DFT results

LDA against the same mixture relaxed again run on rhombohedral zirconium tin carbide Zr9Sn3C8 [R-3m], compare: mixture finished: LDA energy relative to the mixture of competing phases = 79 meV/atom
r²SCAN run on monoclinic Hf6W3Mo2Re6Zn [C2] finished: shear modulus μ = 83 GPa, E = 223 GPa
r²SCAN+rVV10 run on monoclinic scandium vanadium oxide ScVO4 [C2/c] finished: magnetic moment per atom = 0.0 μB/atom
r²SCAN run on orthorhombic Ti4Mo6CuC8As3 [Aem2] finished: magnetic moment per atom = 0.0 μB/atom
HSE06 run on tetragonal mercury chloride HgCl2 [P42/mnm] finished: calculated electronic band gap = 3.3 eV [observed: HgCl2 (Pnma): band gap 4.4 eV]
r²SCAN run on K2BiPaO6 [F-43m], neutral O vacancy finished: total magnetic moment difference (cell with one vacancy minus perfect cell) = 0.00 μ_B
r²SCAN+U+rVV10 run on rhombohedral lithium chromium fluoride LiCrF6 [R-3] finished: ΔE_f = -2.6 eV per atom
r²SCAN run on rhombohedral cobalt hafnium telluride CoHf3Te6 [R-3] finished: ΔE_f = -0.8 eV per atom
r²SCAN run on hexagonal Ba-Pt compound BaPt5(11-20) slab [P6/mmm] finished: workfunction = 4.2 eV
vdW-DF3-opt2 run on tetragonal ordered Ba2Zr0.75Ti0.25Se0.5S3.5 [P4mm] finished: magnetic moment per atom = 0.0 μB/atom
r²SCAN run on rhombohedral BaPbHfTiO6 [R3m] finished: shear modulus μ = 77 GPa, E = 195 GPa
r²SCAN run on tetragonal copper gallium selenide Cu7Ga8Se16(100) slab [P-4] finished: ΔE_ads of undissociated H2O at the r²SCAN level = -0.89 eV
r²SCAN run on MnTi3O8 [P-4m2] finished: shear modulus μ = 65 GPa, E = 176 GPa
r²SCAN run on tetragonal Co-Be-Ga compound Co5BeGa4(110) slab [P4/mmm] finished: specific surface energy = 1.8 J m⁻²
r²SCAN run on monoclinic KNa11BiNb3O16(010) slab [Cm] finished: specific surface energy = 0.9 J m⁻²
r²SCAN+D4 run on rhombohedral HfNb9C2P7SBr [R3m] finished: ΔE_f = -1.1 eV per atom